First-principles data

Task: estimate the MACE-MPA-0 (machine-learned potential) result for Pd₄Cu₅ in I4/mmm, no. 139.
Answer: ΔHf -0.09 eV per atom